At the HSE06 ΔSCF on r2SCAN+rVV10 geometries level, a surface Zn atom (bonded to 3 O, and to Cl of the adsorbate; 1.7 Å below the adsorbate-free surface's top heavy atom) beside intact adsorbed SiMe3Cl on bare a-InGaZnO4 surface (surface concentration Γ = 0.86 nm⁻²) (remark: its lab check passed, but had no case like this; one small patch, and a learned potential made the glass; at best metastable, as a reacted form is lower) shows a Zn 2p3/2 BE shift from the substrate signal of 0.51 eV. At the HSE06 ΔSCF on r2SCAN+rVV10 geometries level, a surface Zn atom (bonded to 3 O, and to O of the adsorbate; 1.4 Å below the adsorbate-free surface's top heavy atom; one of 3 alike) beside the adsorbed product of the step OH* + MeSO3H → O3SMe* + H2O on hydroxyl-covered wurtzite-type ZnO(0001) bearing 5.6 bridge-bonded OH groups per square nanometer (surface concentration Γ = 0.92 nm⁻²) (remark: its lab check passed, but had no case like this; the slab has an unscreened polarization field; the slab's own field lowers the top's lines by roughly 0.2 eV against the substrate's; the product may have lower forms) shows a Zn 2p3/2 BE shift from the substrate signal of 0.74 eV.